First-principles data

With HSE06 (partly with r2SCAN force constants) + T-matrix and Boltzmann transport, we obtain for a Ce_Mg center in periclase (MgO) (charge +2, no free-carrier scattering, 1e20 defects/cm³) (remark: the same calculation in r2SCAN missed its lab check on dopants that give free carriers; the defect's scattering is probably a little low) a phonon thermal conductivity at 300 K with defect-induced force-constant changes but no mass difference of 42.0 W/mK.
With PBEsol (partly with r2SCAN force constants) + T-matrix and Boltzmann transport, we obtain for a vacancy on Al's site in wurtzite AlN (space group P63mc) (charge -3, no free-carrier scattering, 1e20 defects/cm³) (remark: the same calculation in r2SCAN missed its lab check on dopants that give free carriers; the defect's scattering is probably a little low; a lower structure may have been missed; this charge state may not be the stable one; rough, as a distortion around the defect is nearly unstable) an in-plane (⊥ c) lattice thermal conductivity at 300 K of 123 W/mK and a lattice contribution to the thermal conductivity in the c direction at 300 K of 116 W/mK.